{"compound": "Ba3Sr2Al9", "space_group": "R3m", "method": "LAK", "remark": "doubtful: it includes the strain energy of another functional's geometry", "formation energy referenced to the R-3m phases of Sr5Al9 and Ba5Al9 [meV/atom]": 22.41}